First-principles data

| crystal | case | theory | remark | mean nearest-neighbor distance of Sc [Å] | shortest nearest-neighbor distance of Sc [Å] | longest nearest-neighbor distance of Sc [Å] | displacement of Sc from the lattice site [Å] | mean nearest-neighbor distance of the replaced atom in the undoped host [Å] |
|---|---|---|---|---|---|---|---|---|
| Sc-doped InGaZnO₄ (R3m, 11.1% of Zn sites substituted, 1.4×10²¹ cm⁻³) | crystal with Ga and Zn in separate layers, periodic array of neutral dopants, at the undoped r2SCAN lattice, site symmetry m | DFT-r2SCAN | not checked against measurements; the cell's shape limits the site symmetry | 2.009 | 2.008 | 2.011 | 0.07 | 1.987 |